First-principles data

r2SCAN meta-GGA gives a neutral ruthenium-on-aluminum antisite defect (RuAl) (next to 4 Al, 2 Ru and 8 Ti) in Ti4TaRu3Al2 (P4mm, no. 99) (40-site supercell) a mean density of states in a window of roughly ±0.4 eV centred on E_F of 0.742 states/eV per atom.
DFT-LDA gives VCrRu2 (P4/mmm, no. 123) a mean density of states in a window of roughly ±0.4 eV centred on E_F of 1.363 states/eV per atom, a DOS spin polarization near E_F of 34.85 % and a largest on-site spin moment of 1.863 Bohr magnetons.
TM gives a lanthanum atom occupying an yttrium lattice site (LaY) in YFeC (P4_2/mmc, no. 131) (1 in every 8 substituted) a mean density of states in a window of roughly ±0.4 eV centred on E_F of 0.784 states/eV per atom, a DOS spin polarization near E_F of -30.13 %, a total magnetic moment per cell of 8.51 Bohr magnetons and a largest on-site spin moment of 1.298 Bohr magnetons.
GAM gives Ba4BiTeO (P2_1/m, no. 11) a mean density of states in a window of roughly ±0.4 eV centred on E_F of 0.686 states/eV per atom.